Computed values

Compound  Symmetry  Functional  Result
Ca-Cu-Sn compound CaCu4Sn2  I4/mcm  r2SCAN meta-GGA  bulk elastic modulus 90 GPa
yttrium iridium sulfide Y3IrS2  I4/mmm  r2SCAN meta-GGA  absorption cross section per unit volume of a small sphere in water from 400 to 700 nm 13 μm²/μm³; absorption cross section per unit volume of a small sphere in water from 700 to 1350 nm 17 μm²/μm³
MnIn2AlS6  C2/c  r2SCAN meta-GGA  EFG Vzz (Mn) 0.67 ×10²¹ V/m²; EFG asymmetry (Mn) 0.97; Mn NQCC (absolute value) 5.32 MHz; maximum manganese nuclear quadrupole resonance (NQR) frequency 1.42 MHz; EFG Vzz (In) -6.34 ×10²¹ V/m²; EFG asymmetry (In) 0.82
ordered Cs0.5K0.5AlCl4  R-3  r²SCAN+rVV10  mean Cs Bader volume 37.5 Å3; mean K Bader volume 22.0 Å3; mean Al Bader volume 4.5 Å3; mean Cl Bader volume 36.0 Å3
strontium calcium tin bromide SrCa2SnBr8  P2/m  r²SCAN+rVV10  Ca NQCC (absolute value) 0.663 MHz; maximum calcium nuclear quadrupole resonance (NQR) frequency 0.129 MHz; EFG Vzz (Sn) 1.96 ×10²¹ V/m²; EFG asymmetry (Sn) 0.34
palladium indium phosphide Pd5InP  P4/mmm  r2SCAN meta-GGA  interband ε2 at 3 eV 10; interband ε2 at 5 eV 5.3
Mg-Rh-Cu-In compound Mg3Rh2CuIn3  P-62m  r2SCAN meta-GGA  In NQCC (absolute value) 224 MHz; maximum indium nuclear quadrupole resonance (NQR) frequency 37.3 MHz
thallium silver scandium chloride TlAgScCl6  C2  r²SCAN+rVV10  Sc NQCC (absolute value) 7.85 MHz; maximum scandium nuclear quadrupole resonance (NQR) frequency 1.63 MHz
Mg-Zr compound MgZr3  I4/mmm  r2SCAN meta-GGA  DOS at the Fermi level 0.79 per eV per atom
Ag-Sn compound Ag3Sn  Fm-3m  r2SCAN meta-GGA  interband ε2 at 3 eV 12; interband ε2 at 5 eV 3.3
AsP3  Cm  r²SCAN+rVV10  m*e (∥ layers) 0.22 m_e; electron DOS effective mass 0.94 m_e; 300 K effective density of conduction-band states NC 2.3e+19 cm⁻³; E_CB2 − E_CB1 1.20 eV; hole effective mass 0.51 m_e; effective mass of holes within the layers 2.9 m_e
Ca-Zn-Sn compound Ca4Zn3Sn  R-3m  r2SCAN meta-GGA  Fermi-level density of states g(EF) in the presence of SOC 0.61 per eV per atom
iron cobalt gallium silicide Fe2Co4GaSi  R-3m  r2SCAN meta-GGA  real dielectric function ε1(633 nm) 17; imaginary dielectric function ε2(633 nm) 31
zirconium ruthenium boride Zr3RuB7  Cmcm  r2SCAN meta-GGA  mean atomic volume 10.3 A^3/atom
ScNiRu2Ga4  R-3m  r2SCAN meta-GGA  orbital-resolved DOS at EF for Sc 3d (eV⁻¹ per Sc atom) 0.59; orbital-resolved DOS at EF for Ni 3d (eV⁻¹ per Ni atom) 0.19; orbital-resolved DOS at EF for Ru 4d (eV⁻¹ per Ru atom) 0.45; orbital-resolved DOS at EF for Ga 4s (eV⁻¹ per Ga atom) 0.031; orbital-resolved DOS at EF for Ga 4p (eV⁻¹ per Ga atom) 0.14
Ba4AsN  P2/m  r²SCAN+rVV10  EFG Vzz (As) 4.29 ×10²¹ V/m²; EFG asymmetry (As) 0.95; As NQCC (absolute value) 32.2 MHz; maximum arsenic nuclear quadrupole resonance (NQR) frequency 18.4 MHz; EFG Vzz (N) -0.81 ×10²¹ V/m²; EFG asymmetry (N) 0.65